DFT results

## BaI$_6$Tl$_4$ (I4/mmm, no. 139)
r²SCAN+rVV10 results
bulk modulus K: 21 GPa

## MnNiO$_6$Tl$_2$ (P2$_1$/c, no. 14)
hybrid DFT (HSE06) results
computed band-gap energy: 1.7 eV

## C$_4$O$_{11}$Ta$_2$ (Cmmm, no. 65)
r²SCAN+D4 results
mass density: 3.98 g/cm3
decomposition energy (negative if stable): 131 meV/atom

## Rb2MgGeBr6 (P21)
r²SCAN+rVV10 results
cell volume per atom: 31 Å³ per atom

## BaRu2H7 (Cmmm)
DFT (r2SCAN) results
magnetic moment: 0.0 Bohr magnetons per atom

## BiPO4 (P21/c), temperature: 300
Boltzmann equation in PET-MAD, on a structure that the potential relaxed and DFT didn't results
relative coherence contribution to the lattice thermal conductivity at room temperature (BTE, machine-learned potential): 36 %
τ$_{4ph}$⁻¹/τ$_{tot}$⁻¹ for heat-carrying phonons at room temperature (machine-learned potential, Boltzmann equation): 11 %
mean free path above which phonons carry half of the heat at room temperature (Boltzmann transport, machine-learned potential): 1.8 nm

## thallium(III) bromide (TlBr$_3$) (R-3m, no. 166)
r²SCAN+rVV10 results
ε(0): 37

## ordered Zr$_{0.5}$Ti$_{0.5}$N (R-3m, no. 166)
anisotropic Eliashberg theory in PBEsol results
superconducting critical temperature T$_c$ (anisotropic Migdal–Eliashberg): 9.5 K

## CaMg2Ag (Cmcm)
DFT (r2SCAN) results
computed band-gap energy: 0.0 eV

## F$_2$Hf$_2$N (P-3m1, no. 164)
r²SCAN+rVV10 results
cell volume per atom: 12 Å³ per atom

## InPbPd$_3$Se$_2$ (R-3m, no. 166)
DFT (r2SCAN) results
magnetic moment: 0.0 Bohr magnetons per atom

## parkerite-type Bi$_2$Pd$_3$Se$_2$
DFT (r2SCAN) results
cell volume per atom: 22 Å³ per atom

## Cl$_6$I$_2$Sn (P-1, no. 2)
optB86b-vdW results
formation enthalpy: -0.7 eV/atom

## NH4Br (P-43m)
the Bethe-Salpeter equation for an X-ray absorption spectrum (on r²SCAN's bands) results
N K-edge XANES first-peak cross section (BSE): 11.964 Mb

## Cs2TlBiH2 (Imm2), gap: own, wavelength: 589, thickness: 500
r²SCAN with independent particles and r²SCAN's gap results
high-frequency dielectric constant ε$_∞$ in the independent-particle approximation: 8.11

## H$_3$PdRb (Pm-3m, no. 221)
DFT (r2SCAN) results
magnetic moment: 0.0 Bohr magnetons per atom

## F$_2$O$_2$RbW (P4/mmm, no. 123)
r²SCAN+rVV10, from the optical spectrum results
free-carrier plasma energy: 3.53 eV

## Li3Al2Nb3O12 (R3), gap: HSE06, wavelength: 589, thickness: 500
DFT (r2SCAN) results
computed Kane energy at the minimum direct band gap: 0.00 eV

## Cs2PbSe2 (C2/c)
DFT (PBE) results
magnetic moment: 0.0 Bohr magnetons per atom

## Cl$_6$CsHfRb (P3m1, no. 156)
DFT (r2SCAN) results
mass density: 3.73 g/cm3
decomposition energy (negative if stable): 13 meV/atom
cohesive energy: 4.04 eV/atom

## H$_2$NiTa$_2$ (I4/mmm, no. 139)
DFT (r2SCAN) results
computed band-gap energy: 0.0 eV

## F$_6$Rb$_3$Tl (I4/mmm, no. 139)
DFT (r2SCAN) results
magnetic moment: 0.0 Bohr magnetons per atom

## I$_2$RbTl (P4/mmm, no. 123)
G0W0 from r²SCAN (with r²SCAN's spin-orbit coupling added) results
computed E$_g$^dir (G0W0+SOC): 3.63 eV
computed minimum direct gap minus fundamental gap from G0W0 with spin-orbit coupling: 0.00 eV

## BF$_6$Na$_3$ (Fm-3m, no. 225)
r²SCAN+rVV10 results
remark: without LO-TO splitting
maximum zone-center phonon frequency (no LO-TO splitting): 656 1/cm

## B$_2$Ca$_3$N$_3$ (Cmmm, no. 65)
DFT (r2SCAN) results
magnetic moment: 0.0 Bohr magnetons per atom

## HgP$_2$Pd$_2$S$_2$ (P2$_1$/c, no. 14)
DFT (r2SCAN) results
ε$_∞$: 11.18

## rock salt tin antimonide (Fm-3m, no. 225)
isotropic Eliashberg theory in PBEsol results
isotropic Migdal–Eliashberg critical temperature: 1.6 K
expt.: SnSb (phase not stated): superconducting temperature 2.3 K

## Br$_2$Cl$_2$Th (C2/m, no. 12)
r²SCAN+rVV10 results
formation enthalpy: -2.2 eV/atom

## Li$_2$PdSb (F-43m, no. 216)
linear response in r²SCAN results
electron-phonon coupling constant: 0.44

## MgRbSb (P4/nmm, no. 129), temperature: 300
PET-MAD, anharmonic (SCPH), static frequency at 300 K, on a structure that the potential relaxed and DFT didn't results
static ω(Γ) of the lowest optical branch at room temperature (SCPH, MLIP): 62 1/cm

## Au$_2$BiNa (Fm-3m, no. 225)
DFT (r2SCAN) results
formation enthalpy: -0.2 eV/atom

## Li4Sr3Sb4 (Immm)
r²SCAN+rVV10 results
formation enthalpy: -1.0 eV/atom